Calculated properties

| Crystal | Symmetry | System | Theory | Result |
|---|---|---|---|---|
| IrPbSnGe | P21/c | (100) surface, slab: large | RPBE | carbon adsorption energy calculated with the RPBE functional 3.98 eV; ΔE_CH3* (RPBE) 1.12 eV; energy of adsorption of C minus that of CH3 using the Hammer–Hansen–Nørskov revised PBE (RPBE) functional 2.86 eV |
| tetragonal GeVZr | P4/nmm | (001) face | RPBE | carbon adsorption energy calculated with the RPBE functional 2.13 eV |
| cubic GaInPd | F-43m | (111) face, slab: large | RPBE | carbon adsorption energy calculated with the RPBE functional 4.11 eV; ΔE_CH3* (RPBE) 0.69 eV; energy of adsorption of C minus that of CH3 using the Hammer–Hansen–Nørskov revised PBE (RPBE) functional 3.42 eV |
| SnIr2Te2S | P21 | (001) surface | RPBE | carbon adsorption energy calculated with the RPBE functional 3.44 eV |
| cubic MnNi2Zn | Fm-3m | (110) face, slab: large | RPBE | carbon adsorption energy calculated with the RPBE functional 1.75 eV; oxygen adsorption energy calculated with the RPBE functional -0.24 eV; DFT-RPBE ΔΔE_ads(C − O) 1.99 eV |
| tetragonal GeNbZr | P4/nmm | (001) face | RPBE | carbon adsorption energy calculated with the RPBE functional 2.16 eV |
| orthorhombic B4FeRe | Pmma | (001) face | RPBE | carbon adsorption energy calculated with the RPBE functional 1.28 eV; oxygen adsorption energy calculated with the RPBE functional -0.12 eV; DFT-RPBE ΔΔE_ads(C − O) 1.40 eV |
| Co3NiAlSi3 | R3 | (10-11) surface | RPBE | carbon adsorption energy calculated with the RPBE functional 2.61 eV |